[r2SCAN] orthorhombic Sc₃KO₅ (Pnma, no. 62), (0 1 3) facet: γ_surf = 0.84 J m-2
[r2SCAN] orthorhombic Ag₃₁TlS₁₆ (Imm2, no. 44), (1 0 1) facet (remark: perhaps lowered by a distortion): γ_surf = 0.27 J m-2
[r2SCAN] CrSi2P4 (R3m), (0001) surface: γ_surf = 0.04 J m-2
[r²SCAN+rVV10] orthorhombic WCsS₃ (Immm, no. 71), (1 0 3) facet: γ_surf = 0.21 J m-2
[r2SCAN] hexagonal MoY₃Lu₃Sb₂ (P6̄2m, no. 189), (213̄0) facet: γ_surf = 1.05 J m-2
[r2SCAN] L12 Al₃Y (Pm3̄m, no. 221), (1 1 1) facet: γ_surf = 1.28 J m-2
[r²SCAN+rVV10] CsY3Te4 (R-3m), (01-18) surface: γ_surf = 0.48 J m-2
[r2SCAN] Tl2Ge2O7 (Fd-3m), (211) surface (remark: may be polar): γ_surf = 1.33 J m-2
[r2SCAN] LiThCu4 (P63mc), (10-12) surface: γ_surf = 1.39 J m-2
[PBEsol] orthorhombic MoWZr (Imma, no. 74), (3 0 1) facet: γ_surf = 3.18 J m-2
[r2SCAN] orthorhombic Sn₂InCuPt₂Zr₃ (Imm2, no. 44), (0 1 1) facet (remark: may be polar): γ_surf = 1.96 J m-2
[r²SCAN+U+rVV10] monoclinic Fe₂O₁₃N₄ (C2/c, no. 15), (1 1 0) facet: γ_surf = 0.18 J m-2